crystal & space group & case & functional & result \\
\hline
C11H20As2O3 & P1 & - & DD-r2SCANH & calculated smallest direct gap 6.018 eV \\
CsFeI$_2$Br & C2/m & FM configuration & HSE & largest spin moment on one atom 3.506 μB \\
Ti$_2$NbAl & P4/mmm & - & GGA-PBEsol & formation energy -0.24 eV/atom \\
WMn$_2$Ge & P4/mmm & (001) biaxial strain, ε = +0.75% & WC & reflectance at 589 nm 62.22 %; refractive index at 589 nm 3.813; extinction coefficient at 589 nm 4.148; refractive index at 193 nm 1.543; extinction coefficient at 193 nm 2.822 \\
CoNi$_3$GeSi$_3$ & R3 & (0001) biaxial strain, ε = -3% & HSE & density of states within about 0.2 eV of the Fermi level 0.202 states/eV per atom; energy relative to the unstrained cell 21.54 meV/atom; mean in-plane stress, positive in tension -10.62 GPa \\
CaMnTeSO$_8$ & P3m1 & in the CaMgTeSO$_8$ lattice & HSE & net magnetic moment 0.42 μB/atom \\
Pb$_2$Se$_3$ & R$\bar{3}$c & (0001) biaxial strain, ε = +1% & r2SCAN+rVV10 & volume 30.6 Å³/atom \\
ScNi4Zn & F-43m & - & HISS & volume 12.4 Å³/atom \\